Calculated properties

Q: What does r2SCAN give for NiSi (space group C2/m)?
A: The nickel 3d density of states at the Fermi energy per eV per nickel atom is 0.29 and the silicon 3p density of states at the Fermi energy per eV per silicon atom is 0.19.

Task: estimate the r2SCAN result for In2 Pd4 Sc3 (space group P-3m1, trigonal).
Answer: scandium 3d density of states at the Fermi energy per eV per scandium atom 0.86, palladium 4d density of states at the Fermi energy per eV per palladium atom 0.27, indium 5s density of states at the Fermi energy per eV per indium atom 0.032 and indium 5p density of states at the Fermi energy per eV per indium atom 0.63

Task: estimate the r2SCAN result for Sc6IrSe2 (space group P-62m).
Answer: scandium 3d density of states at the Fermi energy per eV per scandium atom 1.13, iridium 5d density of states at the Fermi energy per eV per iridium atom 0.46 and selenium 4p density of states at the Fermi energy per eV per selenium atom 0.046

Task: estimate the r2SCAN result for dhcp Co.
Answer: cobalt 3d density of states at the Fermi energy per eV per cobalt atom 0.54

Task: estimate the r2SCAN result for Ce3Pb4Sn3 (space group Cmmm).
Answer: cerium 5d density of states at the Fermi energy per eV per cerium atom 0.42, cerium 4f density of states at the Fermi energy per eV per cerium atom 0.61, lead 6s density of states at the Fermi energy per eV per lead atom 0.037, lead 6p density of states at the Fermi energy per eV per lead atom 0.43, tin 5s density of states at the Fermi energy per eV per tin atom 0.056 and tin 5p density of states at the Fermi energy per eV per tin atom 0.26

Task: estimate the r2SCAN result for La2 Pd1 Pt1 (space group R-3m, rhombohedral).
Answer: lanthanum 5d density of states at the Fermi energy per eV per lanthanum atom 0.65, lanthanum 4f density of states at the Fermi energy per eV per lanthanum atom 0.087, palladium 4d density of states at the Fermi energy per eV per palladium atom 0.047 and platinum 5d density of states at the Fermi energy per eV per platinum atom 0.055

Q: What does r2SCAN give for NiMnPdS4 (space group Imma)?
A: The nickel 3d density of states at the Fermi energy per eV per nickel atom is 0.43, the manganese 3d density of states at the Fermi energy per eV per manganese atom is 0.37, the palladium 4d density of states at the Fermi energy per eV per palladium atom is 0.49 and the sulfur 3p density of states at the Fermi energy per eV per sulfur atom is 0.32.

Task: estimate the r2SCAN result for B2 Mo2 Ru1 (space group Pnnm, orthorhombic).
Answer: molybdenum 4d density of states at the Fermi energy per eV per molybdenum atom 0.89, ruthenium 4d density of states at the Fermi energy per eV per ruthenium atom 1.10 and boron 2p density of states at the Fermi energy per eV per boron atom 0.11